Calculated properties

ordered CsPbBr2.75Cl0.25 (Pm) by PBEsol → mean distance from Br to its nearest neighbour 2.971 Å, mean distance from Cl to its nearest neighbour 2.949 Å
ordered Hf0.5Zr0.5BrCl3 (P1) by PBE+D3(BJ) → mean distance from Br to its nearest neighbour 2.551 Å